Computed values

transition-state theory on rev-vdW-DF2//r2SCAN+rVV10 run on a-SiO2 with a surface OH coverage of 4.1 per nm², reaction O-H* + Ru(cymene)(chd) → O-Ru(chd)(cymene·H)* (Ru(cymene)(chd) = (1,3-cyclohexadiene)(p-cymene)ruthenium) at a full inhibitor layer of (dimethylamino)trimethylsilane (bound by SiMe3(NMe2) + H* → SiC3H9* + C2H7N; 2.8 per nm²), less one molecule per cell,, A = 1.45 nm², P = 10 Pa (remark: not checked against measurements; one patch of a glass that a learned potential made; the slab has a lower form; with estimated vibrations) finished: log10 of the first-order rate constant for reaction of the adsorbed species, in s⁻¹, at 250 °C = -9.4
transition-state theory on HSE06-D3(BJ)//r2SCAN+rVV10 run on amorphous Si3N4 film surface with NH2 and NH site densities of 4.3 and 4.3 nm⁻², respectively, reaction [C2H3O2]* + HfCp2Me2 → Me* + [C2H3O2]Hf(C5H5)2Me (HfCp2Me2 = bis(cyclopentadienyl)dimethylhafnium) at a full inhibitor layer of acetic acid (bound by AcOH + NH2* → C2H3O2* + NH3; 4.3 per nm²), less one molecule per cell,, A = 1.16 nm², P = 10 Pa (remark: not checked against measurements; its edge-sharing tetrahedra may be unusually reactive; one patch of a glass that a learned potential made; the slab has a lower form; with estimated vibrations) finished: log10 of the first-order rate constant for reaction of the adsorbed species, in s⁻¹, at 250 °C = -10.1
transition-state theory on rev-vdW-DF2//r2SCAN+rVV10 run on a-HfO2 with a surface OH coverage of 6.7 per nm², reaction O-H* + HfCl4 → O-HfCl3* + HCl at a full inhibitor layer of ethanethiol (bound by EtSH + OH* → C2H5S* + H2O; 3.3 per nm²), less one molecule per cell,, A = 1.19 nm², P = 10 Pa (remark: not checked against measurements; one patch of a glass that a learned potential made; with estimated vibrations) finished: log10 of the first-order rate constant for reaction of the adsorbed species, in s⁻¹, at 250 °C = 0.6
transition-state theory on HSE06-D3(BJ)//r2SCAN+rVV10 run on a-Al2O3 with a surface OH coverage of 7.2 per nm², reaction O-[C3H9Si]* + Mo(MeCp)(CO)2(NO) → O-Mo(CO)2(NO)* + [C3H9Si]MeCp (Mo(MeCp)(CO)2(NO) = dicarbonyl(methylcyclopentadienyl)(nitrosyl)molybdenum) at a full inhibitor layer of (dimethylamino)trimethylsilane (bound by SiMe3(NMe2) + H* → SiC3H9* + C2H7N; 2.7 per nm²), A = 1.11 nm², P = 10 Pa (remark: not checked against measurements; one patch of a glass that a learned potential made; the slab has a lower form; with estimated vibrations) finished: log10 of the first-order rate constant for reaction of the adsorbed species, in s⁻¹, at 250 °C = -20.8
transition-state theory on optB88-vdW//r2SCAN+rVV10 run on bare Cu(111), reaction HfCp(NMe2)3 → Hf(C5H5)(NMe2)2* + NMe2* (HfCp(NMe2)3 = (cyclopentadienyl)tris(dimethylamido)hafnium) at a full inhibitor layer of 3-hexyne (bound by hexyne → C6H9* + ½ H2; 2.7 per nm²), 1.48 nm² cell, gas at 10 Pa (remark: not checked against measurements; from a constrained structure, not a true saddle; with estimated vibrations) finished: log10 of the first-order rate constant for reaction of the adsorbed species, in s⁻¹, at 250 °C = -17.6
transition-state theory on rev-vdW-DF2//r2SCAN+rVV10 run on clean Ru(0001), reaction [C4H9S]* + Ru(EtCp)2 → EtCp* + [C4H9S]Ru(EtCp) (Ru(EtCp)2 = bis(ethylcyclopentadienyl)ruthenium) at a full inhibitor layer of butanethiol (bound by BuSH → C4H9S* + ½ H2; 5.7 per nm²), less one molecule per cell,, A = 1.57 nm², P = 10 Pa (remark: not checked against measurements; an inhibitor lifts off the surface, over an unknown barrier; from a constrained structure, not a true saddle; includes a rearrangement of the surface; its electronic state is in doubt; the top may be a constrained point on the way into the layer; with estimated vibrations) finished: log10 of the first-order rate constant for reaction of the adsorbed species, in s⁻¹, at 250 °C = -15.1
transition-state theory on rev-vdW-DF2//r2SCAN+rVV10 run on clean W(110), reaction [C4H10O3P]H* + Ru(EtCp)2 → [C4H10O3P]Ru(EtCp)* + EtCpH (Ru(EtCp)2 = bis(ethylcyclopentadienyl)ruthenium) at a full inhibitor layer of butylphosphonic acid (bound by BuPO3H2 → PC4H10O3* + ½ H2; 5.4 per nm²), less one molecule per cell,, A = 1.48 nm², P = 10 Pa (remark: not checked against measurements; from a constrained structure, not a true saddle; the reference layer relaxed to a lower form; with estimated vibrations) finished: log10 of the first-order rate constant for reaction of the adsorbed species, in s⁻¹, at 250 °C = -41.2